Q: What does r2SCAN+rVV10 give for CuCaO2 (Cmmm, #65)?
A: The density of states within about 0.4 eV of the Fermi energy is 0.267 states/eV per atom.

Q: What does DFT-PBEsol give for Ca2PbSnO6 (P21/c) (remark: without LO-TO splitting)?
A: The highest Γ-point phonon frequency is 637 cm-1.

Q: What does hybrid DFT (HSE06) give for the (10-10) face of TiCr2Ag2Se6 (P-31m, #162) (16.3 Å film)?
A: The theoretical band gap is 0.52 eV.

Q: What does SOGGA give for the point defect Ni_Mg^0 (6-fold site) in Ni4Mg3P4 (C2/m, #12) (33-atom cell, from the pure elements) (remark: doubtful: it includes the strain energy of another functional's geometry)?
A: The formation energy E_f is 1.12 eV.

Task: estimate the hybrid DFT (HSE06) result for the (110) face of KCsSiH6 (F-43m, #216) (5.7 Å film).
Answer: ionization potential (IP) 4.73 eV

Task: estimate the DFT (LDA) result for the (001) face of CrCa3N3 (Cmcm, #63) (12.5 Å film) (remark: doubtful).
Answer: total magnetic moment per atom 0.13 Bohr magnetons per atom

Task: estimate the TASK result for NaCsPo (P4/nmm, #129).
Answer: theoretical Eg (direct) 3.781 eV

Q: What does hybrid DFT (HSE06) give for the point defect Co_Cu in CuNpCsS3 (Cmcm, #63) (1 in 6)?
A: The density of states within about 0.4 eV of the Fermi energy is 0.001 states/eV per atom, the net μ_spin per cell is 20 μB and the largest single-site spin moment (m_max) is 2.910 μB.